DFT results

Calculations on the reaction Si-O + H2S → Si-SH + H-O of one molecule with one Si-O bond in borophosphosilicate glass with three B and two P to 14 Si (modelled as Si28B6P4O75) (at one 1.62 Å bond picked as typical, with the attacked Si bonded to 4 O, and the leaving O to 2 Si at an angle of 143° to the bond) with r2SCAN+rVV10 (remark: this method missed its lab check on reaction energies; the glass is a bond-switching model) yield a free energy change of the reaction at 25 °C with every gaseous species at 1 bar of 2.22 eV, a free energy change of the reaction at 400 °C with every gaseous species at 1 bar of 2.83 eV and a free energy change of the reaction at 900 °C with every gaseous species at 1 bar of 3.60 eV. With r2SCAN+rVV10, we obtain for the reaction Ta-O + CH3OH → Ta-OCH3 + H-O of one molecule with one Ta-O bond in amorphous phase of Ta$_{2}$O$_{5}$ (at one 1.84 Å bond picked as typical, with the attacked Ta bonded to 6 O, and the leaving O to 2 Ta at an angle of 145° to the bond) (remark: this method missed its lab check on reaction energies; a learned potential made the glass; other bonds change too; the search is unsure in glasses with a metal; the attacked bond doesn't fully break; includes a lasting rearrangement of the glass) a free energy change of the reaction at 25 °C with every gaseous species at 1 bar of 1.49 eV, a free energy change of the reaction at 400 °C with every gaseous species at 1 bar of 2.25 eV and a free energy change of the reaction at 900 °C with every gaseous species at 1 bar of 3.21 eV. Calculations on the reaction Si-O + HBr → Si-Br + H-O of one molecule with one Si-O bond in OSG (SiCOH) with one methyl group per three Si atoms (modeled as Si$_{30}$C$_{10}$O$_{55}$H$_{30}$) (at one 1.62 Å bond picked for a low transition state, with the attacked Si bonded to 4 O, and the leaving O to 2 Si at an angle of 122° to the bond) with r2SCAN+rVV10 (remark: this method missed its lab check on reaction energies; the glass is a bond-switching model; the attacked bond doesn't fully break) yield a free energy change of the reaction at 25 °C with every gaseous species at 1 bar of 0.89 eV, a free energy change of the reaction at 400 °C with every gaseous species at 1 bar of 1.44 eV and a free energy change of the reaction at 900 °C with every gaseous species at 1 bar of 2.15 eV.